{"formula": "V2Mo2Ge3Si5", "sg": "No. 38", "case": "point defect Mn_V (next to 3 Ge and 7 Si), on 1 of 6 sublattice sites", "xc": "GGA-PBEsol", "energy of substitution [eV]": 0.49}
{"formula": "PbS2 (lead(IV) sulfide)", "sg": "No. 205", "case": "point defect In_Pb, on 1 of 16 sublattice sites", "xc": "GGA-PBEsol", "energy of substitution [eV]": 0.26}
{"formula": "Mn2IrCo2PtAl2", "sg": "P-4m2", "case": "Fe substituting for Co (site 1 of 2), 1 in 8", "xc": "GGA-PBEsol", "energy of substitution [eV]": 0.37}
{"formula": "tetragonal lead titanate", "case": "point defect Cu_Ti, on 1 of 8 sublattice sites", "xc": "HSE", "remark": "doubtful: it includes the strain energy of another functional's geometry", "energy of substitution [eV]": 10.74}
{"formula": "infinite-layer SrCuO2", "sg": "No. 123", "case": "point defect W_Cu, on 1 of 8 sublattice sites", "xc": "r2SCAN+SOC", "remark": "doubtful: it includes the strain energy of another functional's geometry", "energy of substitution [eV]": -2.33}
{"formula": "Zr2V3Cr", "sg": "No. 166", "case": "point defect Hf_Zr, on 1 of 8 sublattice sites", "xc": "HSE", "energy of substitution [eV]": -0.06}
{"formula": "RhPtSi", "sg": "F-43m", "case": "Fe substituting for Pt, 1 in 8", "xc": "r²SCAN", "energy of substitution [eV]": 1.59}
{"formula": "Au7Ag3Sn2", "sg": "No. 10", "case": "point defect Bi_Sn, on 1 of 4 sublattice sites", "xc": "OFR2", "remark": "doubtful: it includes the strain energy of another functional's geometry", "energy of substitution [eV]": 0.43}
{"formula": "Ti6NO", "sg": "No. 148", "case": "point defect F_O, on 1 of 4 sublattice sites", "xc": "SevenNet-l3i5 (machine-learned potential)", "energy of substitution [eV]": 1.18}
{"formula": "BiSb3Se4Te2", "sg": "Cm", "case": "Cl substituting for Se (site 2 of 4), 1 in 12", "xc": "HSE06+D3(BJ)", "remark": "doubtful: it includes the strain energy of another functional's geometry", "energy of substitution [eV]": 0.06}
{"formula": "LaZnC", "sg": "No. 12", "case": "point defect Au_Zn, on 1 of 8 sublattice sites", "xc": "SCAN+rVV10", "remark": "doubtful: it includes the strain energy of another functional's geometry", "energy of substitution [eV]": -1.04}
{"formula": "Sc5HfCu4", "sg": "No. 123", "case": "point defect Ta_Hf, on 1 of 4 sublattice sites", "xc": "BEEF-vdW", "remark": "doubtful: it includes the strain energy of another functional's geometry", "energy of substitution [eV]": 0.36}
{"formula": "ilmenite cadmium metastannate", "case": "point defect H_O, on 1 of 24 sublattice sites", "xc": "DFT-LDA", "remark": "doubtful: it includes the strain energy of another functional's geometry", "energy of substitution [eV]": 4.17}
{"formula": "D022 tantalum trialuminide", "case": "point defect Ag_Al (site 1 of 2), on 1 of 27 sublattice sites", "xc": "r²SCAN", "energy of substitution [eV]": 1.37}
{"formula": "Li2CuO2 (lithium cuprate)", "sg": "No. 12", "case": "point defect S_O, on 1 of 12 sublattice sites", "xc": "r²SCAN", "energy of substitution [eV]": 2.71}
{"formula": "ordered Zr0.5Ti0.5Te2", "sg": "No. 10", "case": "point defect S_Te (next to 1 Ti and 2 Zr), on 1 of 16 sublattice sites", "xc": "MACE-MPA-0 (machine-learned potential)", "remark": "doubtful: it includes the strain energy of another functional's geometry", "energy of substitution [eV]": -0.86}
{"formula": "CrTi3C2N2", "sg": "No. 99", "case": "point defect P_C (next to 1 Cr and 5 Ti), on 1 of 8 sublattice sites", "xc": "GGA-PBEsol", "energy of substitution [eV]": 1.72}
{"formula": "In5Ga2As2Sb5", "sg": "No. 8", "case": "point defect Ge_In (site 3 of 5), on 1 of 15 sublattice sites", "xc": "rev-vdW-DF2", "remark": "doubtful: it includes the strain energy of another functional's geometry", "energy of substitution [eV]": 0.62}
{"formula": "MgCu4Zn3", "sg": "P4/mmm", "case": "Ga substituting for Zn (site 3 of 3), 1 in 12", "xc": "vdW-DF-cx", "remark": "doubtful: it includes the strain energy of another functional's geometry", "energy of substitution [eV]": -0.01}
{"formula": "Heusler LiNi2Ge", "case": "point defect Zn_Ni, on 1 of 16 sublattice sites", "xc": "r²SCAN", "energy of substitution [eV]": 0.56}
{"formula": "Ga4SnSb2Te", "sg": "I-42m", "case": "Se substituting for Te, 1 in 4", "xc": "GGA-PBEsol", "energy of substitution [eV]": -0.27}
{"formula": "MgC2 (magnesium acetylide)", "sg": "No. 136", "case": "point defect Nb_Mg, on 1 of 16 sublattice sites", "xc": "DFT-LDA", "remark": "doubtful: it includes the strain energy of another functional's geometry", "energy of substitution [eV]": 1.19}
{"formula": "Cd4HgSeTe4", "sg": "P1", "case": "Ga substituting for Cd (site 4 of 4), 1 in 12", "xc": "r²SCAN", "energy of substitution [eV]": 1.07}
{"formula": "HfCl2Br2", "sg": "P2/c", "case": "Te substituting for Br, 1 in 12", "xc": "GGA-PBEsol", "remark": "doubtful: it includes the strain energy of another functional's geometry", "energy of substitution [eV]": 2.64}